DFT results

BaSrZrMnO6 in Pmmm, #47 by PET-OMat-S (machine-learned potential) (remark: not the ground state) => bulk modulus 137 GPa
diamond cubic Sn by r2SCAN meta-GGA => bulk modulus 43 GPa [observed: bulk modulus = 42.6 GPa (α (diamond cubic))]
YGaPb in P-62m by SevenNet-0 (machine-learned potential) => bulk modulus 55 GPa
Mn2ZrSnO6 in R3, #146 by PET-OMat-S (machine-learned potential) (remark: not the ground state) => bulk modulus 159 GPa
Cd3WN4 in Pmn21, #31 by PET-OMat-S (machine-learned potential) => bulk modulus 110 GPa
Bi5SbSe4Te5 in P3m1, #156 by MACE-MPA-0+D3(BJ) (machine-learned potential) => bulk modulus 37 GPa
ordered In0.5Ga0.5S0.5Se0.5 in R3m, #160 by PBE+D3(BJ) => bulk modulus 30 GPa
Nb2Cr2CN in P4mm, #99 by SevenNet-0 (machine-learned potential) => bulk modulus 257 GPa
ordered Zn0.25Cd0.75Te0.5Se0.5 in Cmm2, #35 by DFT-LDA => bulk modulus 54 GPa
ordered BeCd0.5Zn0.5Te0.5Se1.5 in Cm, #8 by PET-OMat-S (machine-learned potential) => bulk modulus 56 GPa
ordered Mg0.125Zn0.125Hg0.75Se0.125S0.125Te0.75 in R3m, #160 by MACE-MPA-0 (machine-learned potential) => bulk modulus 37 GPa
Ga6Te4SeS in Cm, #8 by PET-MAD-S 1.6+D3(BJ) (machine-learned potential) => bulk modulus 21 GPa